First-principles data

Co2FeSi (Fm-3m), Ru substituting for Co, 1 in 16 by HSEsol (remark: doubtful) → net spin moment of the cell 47 μB
trigonal Cd4Zn4S3Se5 (P3m1), Cu_Zn (site 2 of 4), substituted fraction x = 1/12 by r2SCAN (remark: doubtful: the moment doesn't fit the electron count, so bands are partly filled on this k-mesh) → net spin moment of the cell 0.720 μB, largest spin moment on one atom 0.239 μB
CoCu2Al4 (R-3m), neutral Cu vacancy, 28-atom cell by HSE06 → net spin moment of the cell 7.041 μB, largest spin moment on one atom 1.778 μB
K2NiF4-type Ca2SiO4 (I4/mmm), Ir substituting for Ca, 1 in 10 by PBEsol → net spin moment of the cell 1 μB, largest spin moment on one atom 0.572 μB
orthorhombic GaAl6N7 (Imm2), Si_Al (site 3 of 3), 8.33% Si doping by LDA (remark: doubtful) → net spin moment of the cell 0.000 μB, largest spin moment on one atom 0.000 μB
tetragonal FeGa5 (I4/mcm), Si_Ga (2-fold site), substituted fraction x = 1/20 by HSE12s (remark: doubtful) → net spin moment of the cell 10.06 μB
trigonal Ga5AlAsSb5 (P3m1), neutral V_Ga (site 2 of 5), cell size N_atoms = 36 by CAM-B3LYP → net spin moment of the cell 1 μB, largest spin moment on one atom 0.149 μB
cubic tin dioxide (Pa-3), Mg_Sn, substituted fraction x = 1/16 by r2SCAN → net spin moment of the cell 2 μB, largest spin moment on one atom 0.217 μB
monoclinic V3NiO8 (C2), neutral Ni_V (site 1 of 2), cell size N_atoms = 24 by HSE12s → net spin moment of the cell 7 μB, largest spin moment on one atom 2.273 μB
tetragonal Ba2AuInO4 (P4/mmm), Cd_In, substituted fraction x = 1/4 by vdW-DF-C09 (remark: doubtful: the moment doesn't fit the electron count, so bands are partly filled on this k-mesh) → net spin moment of the cell 0.776 μB, largest spin moment on one atom 0.053 μB
trigonal Ga7AlSe5S3 (P3m1), Ge_Ga (site 4 of 7), substituted fraction x = 1/21 by HSE06+D3(BJ) (remark: doubtful) → net spin moment of the cell 1 μB
tetragonal manganese gallate (MnGa2O4) (I-4), neutral V_Mn, cell size N_atoms = 35 by PBEsol → net spin moment of the cell 18 μB, largest spin moment on one atom 3.987 μB